CdSi(As1−xPx)2 (x = 0.893) (No. 122), randomly mixed alloy / HSE06 hybrid DFT / calculated Eg 1.9 eV